{"compound": "4H-silicon carbide", "system": "O_C-V_Si complex, 4H polytype, charge 0, spin 1, on the hexagonal site of C and the quasi-cubic site of Si, about Cs symmetry, nucleus: Si with 4 C at 1.84 to 1.90 Å, 1.84 Å from the atom with the most spin, mean of 2 alike", "method": "HSE06", "spin-up minus spin-down electron count in the atom's Voronoi cell [electrons]": 0.016, "PAW-sphere s spin population of the atom [electrons]": -0.003, "local p-channel spin population (PAW-sphere projection) [electrons]": -0.004, "integrated d spin density inside the atomic PAW sphere [electrons]": 0.011}
{"compound": "diamond cubic silicon", "system": "point defect Fe_Si, charge -1, spin 5/2, about Td symmetry, nucleus: Si with 4 Si at 2.34 to 2.36 Å, 3.86 Å from the atom with the most spin, mean of 12 alike", "method": "r²SCAN on HSE06 geometries", "spin-up minus spin-down electron count in the atom's Voronoi cell [electrons]": 0.030}